{"compound": "KTaH2Cl8", "space_group": "P-1", "method": "r2SCAN+rVV10", "average Bader volume of K [Å³]": 22.6, "average Bader volume of Ta [Å³]": 10.7, "average Bader volume of H [Å³]": 3.8, "average Bader volume of Cl [Å³]": 31.9}
{"compound": "CoNi2Zn3", "space_group": "Cmmm", "method": "r2SCAN", "average Bader volume of Co [Å³]": 12.1, "average Bader volume of Ni [Å³]": 12.1, "average Bader volume of Zn [Å³]": 11.4}
{"compound": "Fe3Ni12Rh", "space_group": "P4/mmm", "method": "r2SCAN", "average Bader volume of Fe [Å³]": 10.2, "average Bader volume of Ni [Å³]": 11.0, "average Bader volume of Rh [Å³]": 14.3}
{"compound": "Re2Al", "space_group": "I4/mmm", "method": "r2SCAN", "average Bader volume of Re [Å³]": 18.9, "average Bader volume of Al [Å³]": 4.9}
{"compound": "GdV6Sn6", "space_group": "P6/mmm", "method": "r2SCAN", "average Bader volume of Gd [Å³]": 17.9, "average Bader volume of V [Å³]": 13.5, "average Bader volume of Sn [Å³]": 25.1}
{"compound": "Ti2(SO4)3", "space_group": "P-1", "method": "r2SCAN+U", "average Bader volume of Ti [Å³]": 8.2, "average Bader volume of S [Å³]": 3.4, "average Bader volume of O [Å³]": 15.9}
{"compound": "Mg2PdIn5", "space_group": "Cmcm", "method": "r2SCAN", "average Bader volume of Mg [Å³]": 7.3, "average Bader volume of Pd [Å³]": 28.3, "average Bader volume of In [Å³]": 27.2}
{"compound": "La10Si3Sb3", "space_group": "P-62m", "method": "r2SCAN", "average Bader volume of La [Å³]": 27.7, "average Bader volume of Si [Å³]": 36.6, "average Bader volume of Sb [Å³]": 39.9}
{"compound": "NaInGeSe4", "space_group": "I-4", "method": "r2SCAN+rVV10", "average Bader volume of Na [Å³]": 10.5, "average Bader volume of In [Å³]": 21.0, "average Bader volume of Ge [Å³]": 15.2, "average Bader volume of Se [Å³]": 36.5}
{"compound": "Cs2ZnF4", "space_group": "I4/mmm", "method": "r2SCAN", "average Bader volume of Cs [Å³]": 33.1, "average Bader volume of Zn [Å³]": 8.8, "average Bader volume of F [Å³]": 14.2}
{"compound": "Ta2NbAl2", "space_group": "P4/mbm", "method": "r2SCAN", "average Bader volume of Ta [Å³]": 19.6, "average Bader volume of Nb [Å³]": 17.8, "average Bader volume of Al [Å³]": 12.8}
{"compound": "K2Cd(SeCN)4·2H2O", "space_group": "C2/c", "method": "r2SCAN+rVV10", "average Bader volume of Se [Å³]": 32.1}
{"compound": "YbCuPb", "space_group": "P63/mmc", "method": "r2SCAN", "average Bader volume of Yb [Å³]": 17.2, "average Bader volume of Cu [Å³]": 19.1, "average Bader volume of Pb [Å³]": 31.2}
{"compound": "MoMnNi2P4", "space_group": "Pmm2", "method": "r2SCAN", "average Bader volume of Mo [Å³]": 13.6, "average Bader volume of Mn [Å³]": 9.9, "average Bader volume of Ni [Å³]": 9.8, "average Bader volume of P [Å³]": 15.2}
{"compound": "calcium sulfate hemihydrate (Ca2(SO4)2·H2O)", "space_group": "C2", "method": "r2SCAN", "average Bader volume of Ca [Å³]": 11.9, "average Bader volume of H [Å³]": 2.0, "average Bader volume of S [Å³]": 3.4, "average Bader volume of O [Å³]": 15.4}
{"compound": "Ba3Sb", "space_group": "Pnma", "method": "r2SCAN+rVV10", "average Bader volume of Ba [Å³]": 45.5, "average Bader volume of Sb [Å³]": 57.6}
{"compound": "Li2RhGa", "space_group": "F-43m", "method": "r2SCAN", "average Bader volume of Li [Å³]": 3.2, "average Bader volume of Rh [Å³]": 26.8, "average Bader volume of Ga [Å³]": 19.2}
{"compound": "Zn3BeS4", "space_group": "R3m", "method": "r2SCAN", "average Bader volume of Zn [Å³]": 12.7, "average Bader volume of Be [Å³]": 2.3, "average Bader volume of S [Å³]": 26.4}
{"compound": "Ba4AgSb3O12", "space_group": "Im-3m", "method": "r2SCAN", "average Bader volume of Ag [Å³]": 14.8, "average Bader volume of Ba [Å³]": 22.4, "average Bader volume of Sb [Å³]": 9.3, "average Bader volume of O [Å³]": 13.3}
{"compound": "Sc6Pt5Al", "space_group": "P2/m", "method": "r2SCAN", "average Bader volume of Sc [Å³]": 10.4, "average Bader volume of Pt [Å³]": 27.3, "average Bader volume of Al [Å³]": 17.6}
{"compound": "CePt3Si", "space_group": "P4mm", "method": "r2SCAN", "average Bader volume of Ce [Å³]": 18.7, "average Bader volume of Pt [Å³]": 21.4, "average Bader volume of Si [Å³]": 8.7}
{"compound": "Ca3Mg2Al7", "space_group": "R-3m", "method": "r2SCAN", "average Bader volume of Ca [Å³]": 15.2, "average Bader volume of Mg [Å³]": 7.9, "average Bader volume of Al [Å³]": 27.9}
{"compound": "WRh6Pt", "space_group": "C2/m", "method": "r2SCAN", "average Bader volume of W [Å³]": 12.8, "average Bader volume of Rh [Å³]": 14.0, "average Bader volume of Pt [Å³]": 16.2}
{"compound": "MgFe4(PO4)4", "space_group": "P-1", "method": "r2SCAN+U", "average Bader volume of Mg [Å³]": 5.0, "average Bader volume of Fe [Å³]": 9.0, "average Bader volume of P [Å³]": 2.8, "average Bader volume of O [Å³]": 14.5}